Computed values

We ran DFT-r2SCAN on Pb replacing Al in 2H-AlN (in the q = +1 charge state) and found that its radial distance R of the 3 nearest N atoms from Pb is 2.11 Å, its Pb–N stretching force constant for the 3 nearest N neighbors is 12.3 eV/Å², its Pb–N distance (4th nearest N atom) is 2.14 Å and its spring constant along the line from lead to the 4th closest nitrogen atom is 10.7 eV/Å².